Relaxed structures from a DFT study of these cases:
- an O vacancy with added F near the interface of amorphous SiO2 on β-Ga2O3(-201)
- an O vacancy near the interface of amorphous SiO2 on β-Ga2O3(-201)

They can include metastable forms and reference structures, such as a clean host or a free molecule. Learned potentials proposed many of the starting structures, and made any amorphous part.

A periodic cell (FGa60O156Si33, charge +2, net moment 1 μB), relaxed in r2SCAN:
250
Lattice="10.5862 0 0 0.3246 10.5813 0 0 0 27.0751" pbc="T T T"
Ga 8.012 0.591 0.349
Ga 4.117 6.829 0.275
Ga 10.278 2.888 0.6
Ga 1.767 4.77 0.657
O 9.791 1.109 0.843
O 3.517 5.172 0.849
O 5.838 7.173 0.892
O 8.072 9.397 0.899
O 8.982 6.534 1.05
O 1.429 3.044 1.122
O 2.076 0.337 1.215
Ga 6.396 8.837 1.285
O 10.778 8.884 1.265
O 6.97 1.626 1.42
O 6.311 4.477 1.437
O 3.068 7.995 1.382
O 4.129 2.382 1.457
O 5.161 10.109 1.518
O 9.1 3.837 1.584
O 0.858 5.965 1.703
Ga 4.568 4.094 2.179
Ga 0.162 0.084 2.259
Ga 5.332 1.218 2.309
Ga 7.458 3.237 2.28
Ga 6.6 6.105 2.304
Ga 9.051 8.454 2.261
Ga 2.484 2.096 2.375
Ga 1.502 7.547 2.398
Ga 3.542 9.611 2.383
Ga 9.715 5.45 2.512
O 7.211 8.004 2.98
O 0.806 1.515 3.319
O 1.731 9.309 3.312
O 9.543 10.045 3.284
O 3.493 0.744 3.431
O 5.799 2.885 3.429
O 3.003 3.666 3.408
O 7.971 5.304 3.425
O 5.098 5.675 3.378
O 10.043 7.282 3.419
O 6.355 0.126 3.668
O 8.526 2.283 3.695
O 4.539 8.563 3.708
O 10.715 4.39 3.757
O 2.318 6.553 3.803
Ga 8.037 0.599 4.154
Ga 10.242 2.678 4.176
Ga 1.857 4.819 4.201
Ga 4.058 6.874 4.228
Ga 6.209 9.054 4.243
Ga 3.391 0.959 5.25
Ga 5.591 3.109 5.216
Ga 7.801 5.184 5.247
Ga 1.592 9.408 5.179
Ga 9.958 7.309 5.267
O 5.061 1.448 5.836
O 7.277 3.543 5.873
O 9.456 5.657 5.909
O 1.03 7.797 5.876
O 3.24 9.861 5.855
O 0.118 0.06 5.967
O 6.578 6.371 5.966
O 8.756 8.505 6.049
O 7.875 0.645 6.097
O 2.263 2.154 6.076
O 10.089 2.808 6.07
O 4.446 4.258 6.078
O 1.686 4.919 6.083
O 3.863 7.042 6.089
O 6.108 9.191 6.116
Ga 9.526 10.047 6.936
Ga 6.047 0.434 7.048
Ga 2.103 6.669 7.047
Ga 7.213 7.811 7.003
Ga 0.72 1.584 7.071
Ga 8.312 2.464 7.062
Ga 2.901 3.675 7.091
Ga 10.52 4.542 7.081
Ga 5.048 5.781 7.073
Ga 4.25 8.809 7.087
O 5.467 7.561 8.041
O 9.492 1.208 8.068
O 6.737 1.904 8.121
O 1.107 3.31 8.143
O 3.281 5.416 8.097
O 0.575 6.064 8.13
O 2.719 8.197 8.126
O 4.894 10.37 8.114
O 8.963 3.937 8.19
O 10.418 8.956 8.234
O 1.703 0.493 8.322
O 6.103 4.762 8.344
O 8.282 6.815 8.253
F 7.62 9.623 8.267
O 3.916 2.628 8.393
Ga 9.981 7.26 8.806
Ga 1.527 9.389 8.85
Ga 7.797 5.158 8.915
Ga 3.376 0.95 8.955
Ga 5.586 3.111 8.975
Ga 9.324 1.387 9.908
Ga 3.057 5.539 9.931
Ga 5.186 7.69 9.874
Ga 0.945 3.424 10.007
Ga 7.751 9.39 10.223
O 6.964 7.798 10.296
O 9.303 10.237 10.33
O 6.55 1.006 10.543
O 4.732 6.015 10.45
O 0.41 1.773 10.567
O 2.615 3.886 10.594
O 1.985 6.791 10.746
O 9.808 7.325 10.674
O 4.186 8.93 10.722
O 1.345 9.429 10.696
O 6.217 10.436 10.72
O 3.176 1.119 10.795
O 7.675 5.15 10.804
O 5.552 3.326 10.866
O 10.372 4.598 10.902
O 8.387 2.339 11.306
Ga 7.93 6.919 11.643
Ga 10.265 9.152 11.63
Ga 0.489 6.182 11.701
Ga 2.683 8.348 11.724
Ga 5.609 5.008 11.777
Ga 1.447 0.705 11.881
Ga 3.517 2.826 11.975
Ga 8.845 4.131 11.964
Ga 4.53 10.446 12.103
Ga 6.428 2.133 12.242
O 8.417 8.785 12.168
O 10.354 0.152 12.656
O 4.758 1.569 12.749
O 6.333 6.456 12.662
O 2.845 9.983 12.735
O 1.926 2.298 12.908
O 4.16 4.42 12.87
O 0.605 7.867 12.851
Ga 9.142 1.425 12.982
O 1.417 5.153 13.004
O 8.98 5.981 12.969
O 3.624 7.276 12.991
O 5.669 9.391 13.213
O 7.462 0.768 13.314
O 6.968 3.678 13.251
O 9.704 3.124 13.379
Ga 7.456 9.541 13.564
Ga 3.067 5.697 13.667
Ga 5.34 7.64 13.712
Ga 0.873 3.537 13.768
Si 8.445 6.577 14.47
Si 0.568 7.888 14.503
O 7.462 7.888 14.463
Si 6.988 3.876 14.918
O 1.686 6.844 15.034
O 0.877 9.386 14.951
O 9.801 7.214 15.102
O 7.794 5.275 15.193
O 4.852 7.224 15.389
O 7.667 2.546 15.546
O 5.496 3.979 15.548
O 0.748 4.202 15.462
O 9.254 0.398 15.584
O 3.149 5.163 15.677
Si 1.51 5.502 15.987
Si 0.482 10.45 16.107
O 1.135 1.157 16.281
Si 8.112 1.252 16.415
O 3.216 2.785 16.404
Si 4.165 4.082 16.449
Si 4.859 8.023 16.762
O 3.907 9.361 16.819
O 6.858 0.334 16.87
O 6.391 8.47 17.12
Si 2.107 2.005 17.301
O 0.944 5.982 17.381
O 0.494 9.557 17.436
O 8.927 1.696 17.72
O 4.445 4.551 17.969
O 4.24 7.119 17.968
Si 6.755 9.778 17.997
O 3.022 1.048 18.195
O 8.108 4.128 18.159
O 1.29 2.961 18.322
Si 3.807 10.102 18.279
O 9.124 6.425 18.687
Si 4.856 5.901 18.822
O 6.459 6.101 18.772
Si 10.743 6.286 18.778
O 5.362 10.112 18.809
Si 8.453 2.718 18.87
Si 0.985 9.219 18.951
O 8.005 9.524 18.998
Si 7.889 5.449 19.083
O 2.58 9.435 19.125
O 0.726 7.676 19.315
O 7.072 2.189 19.535
Si 0.62 3.45 19.735
O 0.532 5.063 19.74
O 10.548 10.123 19.835
O 9.715 2.829 19.864
O 4.292 5.92 20.331
Si 9 9.801 20.265
O 7.881 4.96 20.62
Si 6.922 1.556 21.036
O 8.08 0.447 21.104
O 1.425 3.054 21.051
O 5.461 0.9 21.237
O 9.105 8.552 21.292
O 3.298 10.307 21.717
Si 4.38 5.606 21.941
Si 7.284 4.351 22.008
O 7.306 2.734 22.067
Si 4.134 0.826 22.16
O 3.545 2.309 22.227
O 5.724 4.737 22.156
O 3.019 4.813 22.343
Si 2.336 3.35 22.352
O 0.887 8.798 22.528
Si 9.828 8.656 22.749
Si 2.16 9.791 22.816
O 4.508 6.899 22.914
O 8.263 4.922 23.15
O 1.175 0.591 23.31
O 9.278 10.007 23.482
O 9.325 7.348 23.564
O 4.599 0.481 23.669
O 1.445 3.115 23.715
O 3.066 9.204 24.017
Si 8.264 6.226 24.105
O 6.731 6.654 24.23
Si 0.901 1.74 24.385
Si 5.216 7.178 24.377
Si 4.409 9.898 24.643
O 9.907 1.618 24.74
O 5.51 8.748 24.719
Si 8.989 0.248 24.869
O 7.666 0.714 25.645
O 8.705 5.803 25.59
O 4.278 6.626 25.563
O 1.634 1.447 25.824
O 9.927 9.712 25.906
O 4.075 10.512 26.11
O 0.237 7.229 26.306
O 1.811 9.375 26.332
Si 2.25 0.185 26.648
O 10.71 4.636 26.699
Si 9.779 6.043 26.738
Si 0.374 8.784 26.676

A periodic cell (FGa60O156Si33, charge +3), relaxed in r2SCAN:
250
Lattice="10.5862 0 0 0.3246 10.5813 0 0 0 27.0751" pbc="T T T"
Ga 8.024 0.571 0.349
Ga 4.133 6.805 0.292
Ga 10.297 2.877 0.575
Ga 1.787 4.751 0.651
O 9.8 1.103 0.839
O 3.541 5.143 0.866
O 5.857 7.147 0.898
O 8.079 9.375 0.892
O 9.003 6.53 1.034
O 1.44 3.034 1.141
O 2.092 0.337 1.218
O 10.807 8.871 1.246
Ga 6.407 8.818 1.289
O 6.98 1.594 1.44
O 3.088 7.977 1.385
O 4.143 2.363 1.493
O 6.32 4.445 1.464
O 5.168 10.091 1.523
O 9.109 3.834 1.552
O 0.872 5.958 1.674
Ga 0.187 0.069 2.235
Ga 4.569 4.087 2.224
Ga 9.077 8.424 2.229
Ga 5.35 1.181 2.345
Ga 7.491 3.207 2.278
Ga 6.629 6.097 2.311
Ga 2.475 2.074 2.402
Ga 1.507 7.535 2.393
Ga 3.556 9.589 2.394
Ga 9.734 5.438 2.495
O 7.225 7.989 2.983
O 9.573 10.02 3.241
O 0.817 1.493 3.325
O 1.762 9.295 3.312
O 3.015 3.644 3.424
O 7.99 5.297 3.419
O 5.125 5.649 3.381
O 10.077 7.266 3.392
O 3.522 0.733 3.459
O 5.795 2.859 3.451
O 6.372 0.1 3.698
O 8.548 2.274 3.662
O 0.148 4.377 3.733
O 4.56 8.542 3.73
O 2.34 6.523 3.776
Ga 8.082 0.575 4.093
Ga 10.256 2.674 4.164
Ga 1.863 4.807 4.212
Ga 4.07 6.845 4.217
Ga 6.235 9.021 4.271
Ga 9.967 7.3 5.244
Ga 1.599 9.395 5.184
Ga 3.426 0.941 5.29
Ga 5.612 3.081 5.252
Ga 7.798 5.209 5.251
O 1.05 7.766 5.846
O 5.097 1.412 5.919
O 7.304 3.548 5.852
O 9.468 5.651 5.893
O 3.256 9.842 5.888
O 0.12 0.034 5.956
O 7.973 0.667 6.008
O 6.58 6.393 5.988
O 8.746 8.487 5.975
O 2.276 2.132 6.09
O 10.111 2.821 6.053
O 4.446 4.23 6.078
O 1.683 4.91 6.09
O 3.867 6.977 6.076
O 6.058 9.219 6.162
Ga 6.315 0.421 6.938
Ga 0.691 1.573 7.047
Ga 4.218 8.651 7.009
Ga 9.531 10.004 6.958
Ga 8.38 2.505 7.054
Ga 2.896 3.673 7.104
Ga 10.525 4.558 7.097
Ga 5.064 5.737 7.1
Ga 2.062 6.636 7.08
Ga 7.239 7.838 7.055
O 9.518 1.207 8.049
F 7.811 9.615 8.042
O 6.878 1.916 8.113
O 3.279 5.401 8.112
O 0.538 6.07 8.149
O 5.468 7.562 8.064
O 2.698 8.156 8.101
O 1.12 3.307 8.161
O 8.994 3.956 8.188
O 10.45 8.917 8.217
O 1.604 0.494 8.335
O 6.101 4.687 8.328
O 8.252 6.797 8.287
O 3.921 2.597 8.379
O 4.403 10.193 8.436
O 5.299 0.163 8.604
Ga 9.934 7.274 8.848
Ga 7.779 5.127 8.912
Ga 1.533 9.351 8.857
Ga 5.628 3.002 8.974
Ga 3.07 1.191 9.136
Ga 9.331 1.348 9.905
Ga 5.244 7.683 9.924
Ga 0.891 3.468 10.037
Ga 3.086 5.524 9.97
O 6.987 8.033 10.334
O 9.214 10.216 10.312
O 4.785 5.988 10.441
O 0.401 1.789 10.581
O 2.595 3.87 10.61
O 9.789 7.343 10.709
O 4.203 8.958 10.711
O 1.345 9.424 10.695
Ga 7.527 9.718 10.721
O 5.596 3.231 10.835
O 7.636 5.179 10.79
O 1.989 6.782 10.754
O 3.102 1.191 10.928
O 10.311 4.611 10.924
O 5.96 0.385 11.048
O 8.307 2.26 11.29
Ga 7.929 6.983 11.612
Ga 10.243 9.164 11.603
Ga 0.471 6.189 11.723
Ga 2.68 8.368 11.729
Ga 5.676 4.947 11.781
Ga 1.437 0.745 11.987
Ga 8.755 4.11 11.977
Ga 6.394 1.964 12.128
Ga 3.463 2.869 12.109
Ga 4.642 10.502 12.113
O 8.424 8.839 12.292
O 10.341 0.159 12.648
O 6.333 6.485 12.618
O 2.907 10.004 12.725
O 4.159 4.476 12.848
O 0.621 7.889 12.843
O 4.705 1.657 12.891
O 8.961 6 12.946
Ga 9.111 1.415 13.011
O 1.87 2.329 13.008
O 1.409 5.162 13.013
O 3.629 7.302 12.977
O 6.952 3.666 13.182
O 5.687 9.395 13.276
O 7.46 0.761 13.42
O 9.661 3.126 13.365
Ga 3.057 5.736 13.68
Ga 5.352 7.634 13.715
Ga 7.457 9.547 13.74
Ga 0.801 3.586 13.813
Si 8.442 6.562 14.461
Si 0.566 7.904 14.494
O 7.432 7.851 14.523
Si 6.97 3.861 14.861
O 0.878 9.402 14.946
O 1.688 6.864 15.035
O 9.799 7.22 15.078
O 7.794 5.246 15.155
O 4.815 7.211 15.382
O 7.651 2.55 15.527
O 5.477 3.982 15.493
O 0.688 4.256 15.495
O 9.252 0.399 15.581
O 3.127 5.16 15.665
Si 1.501 5.532 16.004
Si 0.479 10.453 16.115
O 1.127 1.159 16.294
Si 8.102 1.261 16.398
O 3.208 2.787 16.383
Si 4.163 4.08 16.421
O 6.857 0.322 16.843
Si 4.833 8.016 16.755
O 3.882 9.353 16.819
O 6.368 8.468 17.096
Si 2.114 2.01 17.297
O 0.969 6.026 17.405
O 0.487 9.546 17.436
O 8.92 1.705 17.702
O 4.461 4.549 17.939
O 4.232 7.114 17.972
Si 6.745 9.771 17.976
O 3.037 1.059 18.187
O 8.139 4.145 18.157
O 1.306 2.974 18.318
Si 3.8 10.106 18.274
O 9.137 6.442 18.705
Si 4.864 5.891 18.808
O 6.466 6.103 18.764
Si 10.755 6.301 18.802
O 5.359 10.107 18.797
Si 8.472 2.73 18.857
Si 0.976 9.229 18.957
O 7.996 9.513 18.976
Si 7.9 5.461 19.081
O 2.57 9.46 19.131
O 0.73 7.69 19.352
O 7.085 2.208 19.52
Si 0.638 3.452 19.733
O 0.542 5.065 19.752
O 10.526 10.136 19.83
O 9.734 2.824 19.858
Si 8.979 9.796 20.248
O 4.306 5.896 20.325
O 7.877 4.968 20.62
Si 6.91 1.569 21.01
O 1.461 3.043 21.041
O 8.029 0.425 21.095
O 5.42 0.967 21.191
O 9.095 8.55 21.281
O 3.279 10.334 21.714
Si 4.384 5.592 21.934
Si 7.288 4.347 22
O 7.31 2.73 22.057
Si 4.133 0.83 22.155
O 5.728 4.73 22.174
O 3.022 4.811 22.35
O 3.526 2.295 22.355
Si 2.323 3.353 22.37
O 0.88 8.812 22.52
Si 9.822 8.66 22.731
Si 2.15 9.805 22.81
O 4.522 6.884 22.923
O 8.262 4.921 23.148
O 1.173 0.593 23.346
O 9.266 10.004 23.475
O 4.679 0.396 23.621
O 9.333 7.35 23.557
O 1.395 3.137 23.716
O 3.07 9.202 24
Si 8.283 6.223 24.096
O 6.749 6.667 24.249
Si 0.873 1.758 24.392
Si 5.221 7.146 24.387
Si 4.405 9.891 24.635
O 9.878 1.622 24.744
O 5.467 8.708 24.811
Si 8.982 0.239 24.86
O 8.728 5.792 25.58
O 4.288 6.568 25.575
O 7.656 0.684 25.651
O 1.593 1.477 25.848
O 9.943 9.709 25.897
O 4.066 10.577 26.072
O 0.264 7.223 26.286
O 1.832 9.387 26.324
Si 2.245 0.211 26.64
O 0.151 4.621 26.682
Si 9.81 6.035 26.721
Si 0.397 8.779 26.654

A periodic cell (FGa60O156Si33, charge +1), relaxed in r2SCAN:
250
Lattice="10.5862 0 0 0.3246 10.5813 0 0 0 27.0751" pbc="T T T"
Ga 4.131 6.816 0.287
Ga 8.02 0.57 0.368
Ga 10.295 2.866 0.608
Ga 1.792 4.737 0.661
O 9.81 1.085 0.835
O 3.544 5.143 0.835
O 5.856 7.15 0.898
O 8.075 9.37 0.891
O 8.997 6.509 1.032
O 1.45 3.012 1.122
O 2.097 0.312 1.226
O 10.791 8.859 1.249
Ga 6.404 8.815 1.324
O 6.977 1.597 1.44
O 6.323 4.436 1.449
O 3.083 7.977 1.386
O 4.142 2.352 1.481
O 5.168 10.09 1.537
O 9.106 3.82 1.57
O 0.869 5.949 1.667
Ga 4.582 4.064 2.201
Ga 9.068 8.429 2.249
Ga 0.189 0.059 2.252
Ga 7.474 3.209 2.299
Ga 6.618 6.073 2.303
Ga 5.34 1.19 2.353
Ga 2.499 2.073 2.406
Ga 1.51 7.521 2.395
Ga 3.56 9.585 2.419
Ga 9.728 5.43 2.503
O 7.232 7.978 2.982
O 0.82 1.496 3.316
O 1.743 9.285 3.302
O 9.565 10.023 3.252
O 3.01 3.653 3.41
O 7.986 5.286 3.424
O 5.115 5.642 3.373
O 10.074 7.254 3.387
O 3.519 0.723 3.477
O 5.807 2.843 3.467
O 6.379 0.083 3.682
O 8.554 2.257 3.672
O 0.154 4.367 3.729
O 4.575 8.52 3.708
O 2.341 6.516 3.775
Ga 8.069 0.571 4.137
Ga 10.259 2.665 4.177
Ga 1.868 4.799 4.221
Ga 4.074 6.835 4.226
Ga 6.241 9.011 4.282
Ga 9.957 7.278 5.243
Ga 1.568 9.381 5.175
Ga 3.431 0.905 5.318
Ga 5.609 3.059 5.264
Ga 7.793 5.19 5.257
O 1.039 7.746 5.835
O 3.228 9.797 5.83
O 0.104 0.035 5.944
O 5.102 1.393 5.933
O 7.304 3.531 5.863
O 9.47 5.626 5.885
O 8.746 8.476 5.945
O 7.936 0.658 6.049
O 6.579 6.374 5.984
O 2.286 2.114 6.105
O 10.118 2.812 6.059
O 4.449 4.221 6.085
O 1.688 4.896 6.093
O 3.857 6.973 6.076
O 6.072 9.18 6.139
Ga 6.267 0.428 7.041
Ga 7.224 7.841 7.041
Ga 4.204 8.674 7.027
Ga 9.525 9.992 6.954
Ga 0.701 1.561 7.067
Ga 8.372 2.493 7.071
Ga 2.911 3.65 7.127
Ga 10.53 4.544 7.102
Ga 5.059 5.74 7.106
Ga 2.064 6.624 7.072
O 9.533 1.212 8.045
O 5.454 7.53 8.046
O 3.277 5.386 8.113
O 0.536 6.062 8.146
O 2.682 8.122 8.107
F 7.923 9.547 8.06
O 6.902 1.927 8.174
O 1.129 3.306 8.162
O 9 3.956 8.195
O 10.473 8.911 8.201
O 4.382 10.231 8.209
O 6.104 4.692 8.335
O 8.258 6.792 8.26
O 1.609 0.491 8.351
O 3.957 2.584 8.396
O 5.771 10.359 8.592
Ga 9.934 7.28 8.829
Ga 7.782 5.135 8.905
Ga 1.549 9.348 8.859
Ga 5.645 3.014 9.005
Ga 3.186 1.077 9.08
Ga 9.319 1.374 9.889
Ga 5.232 7.741 9.893
Ga 0.914 3.462 10.036
Ga 3.091 5.555 9.965
O 6.989 8.038 10.302
O 9.191 10.248 10.301
O 4.784 6.03 10.434
O 0.38 1.805 10.588
O 2.597 3.908 10.618
Ga 7.467 9.761 10.582
O 9.785 7.352 10.691
O 1.329 9.432 10.694
O 7.634 5.2 10.786
O 2 6.805 10.769
O 4.227 8.965 10.757
O 3.107 1.209 10.883
O 5.589 3.257 10.863
O 10.325 4.621 10.921
O 5.989 0.416 11.133
O 8.306 2.291 11.282
Ga 7.918 7.021 11.601
Ga 10.216 9.186 11.585
Ga 0.47 6.214 11.702
Ga 2.706 8.408 11.731
Ga 5.663 4.982 11.763
Ga 1.442 0.741 11.95
Ga 8.758 4.134 11.96
Ga 3.471 2.868 12.075
Ga 4.631 10.524 12.111
Ga 6.358 1.97 12.181
O 8.407 8.854 12.255
O 10.331 0.171 12.639
O 6.325 6.508 12.621
O 2.89 10.032 12.729
O 4.155 4.492 12.84
O 0.582 7.895 12.843
Ga 9.1 1.44 12.944
O 4.665 1.682 12.922
O 8.94 6.016 12.94
O 1.858 2.348 12.971
O 1.386 5.19 13.02
O 3.608 7.328 13.016
O 6.943 3.671 13.203
O 5.654 9.429 13.331
O 9.645 3.146 13.361
O 7.477 0.799 13.479
Ga 3.049 5.739 13.642
Ga 5.338 7.659 13.717
Ga 7.443 9.576 13.676
Ga 0.792 3.592 13.78
Si 8.421 6.583 14.447
Si 0.541 7.906 14.485
O 7.436 7.884 14.51
Si 6.963 3.877 14.866
O 0.854 9.404 14.948
O 1.669 6.882 15.046
O 9.786 7.211 15.087
O 7.773 5.272 15.161
O 4.845 7.214 15.402
O 5.47 3.986 15.509
O 0.69 4.247 15.48
O 9.242 0.398 15.626
O 7.65 2.584 15.568
O 3.117 5.17 15.66
Si 1.488 5.535 15.98
Si 0.47 10.451 16.117
O 1.121 1.157 16.311
Si 8.091 1.275 16.405
O 3.194 2.803 16.415
Si 4.149 4.098 16.418
Si 4.852 8.03 16.759
O 3.905 9.373 16.823
O 6.838 0.351 16.87
O 6.382 8.481 17.13
Si 2.1 2.013 17.311
O 0.959 6.005 17.397
O 0.501 9.539 17.438
O 8.894 1.707 17.729
O 4.449 4.572 17.939
O 4.233 7.143 17.983
Si 6.747 9.794 17.994
O 3.021 1.06 18.206
O 8.098 4.148 18.163
O 1.282 2.961 18.345
Si 3.807 10.113 18.28
O 9.124 6.443 18.692
Si 4.852 5.909 18.809
O 6.455 6.121 18.779
Si 10.744 6.299 18.782
O 5.359 10.128 18.818
Si 8.431 2.735 18.869
Si 0.991 9.22 18.952
O 8.001 9.542 18.997
Si 7.886 5.47 19.082
O 2.584 9.443 19.133
O 0.727 7.682 19.342
O 7.05 2.215 19.55
Si 0.599 3.458 19.743
O 0.517 5.072 19.747
O 10.554 10.133 19.832
O 9.692 2.842 19.869
O 4.292 5.903 20.324
Si 9.005 9.816 20.254
O 7.877 4.979 20.621
Si 6.93 1.565 21.043
O 8.098 0.468 21.095
O 1.383 3.071 21.077
O 5.483 0.885 21.269
O 9.103 8.571 21.289
O 3.311 10.297 21.716
Si 4.384 5.599 21.933
Si 7.29 4.358 22.005
O 7.317 2.741 22.076
Si 4.133 0.829 22.158
O 3.541 2.313 22.166
O 5.727 4.731 22.159
Si 2.335 3.35 22.348
O 3.022 4.812 22.345
O 0.889 8.799 22.524
Si 9.828 8.67 22.744
Si 2.166 9.787 22.812
O 4.519 6.891 22.906
O 8.273 4.931 23.142
O 1.187 0.591 23.301
O 9.289 10.024 23.479
O 9.322 7.362 23.559
O 4.552 0.524 23.69
O 1.482 3.102 23.734
O 3.068 9.198 24.016
Si 8.277 6.227 24.105
O 6.74 6.643 24.246
Si 0.935 1.724 24.399
Si 5.23 7.185 24.366
O 5.536 8.765 24.644
Si 4.413 9.896 24.636
O 9.943 1.606 24.765
Si 9.013 0.242 24.88
O 8.737 5.786 25.576
O 4.293 6.667 25.565
O 7.693 0.71 25.658
O 1.685 1.417 25.822
O 9.945 9.681 25.889
O 4.103 10.462 26.126
O 0.261 7.204 26.287
O 1.827 9.357 26.331
Si 2.279 0.154 26.664
O 0.146 4.604 26.687
Si 9.81 6.016 26.732
Si 0.392 8.758 26.667
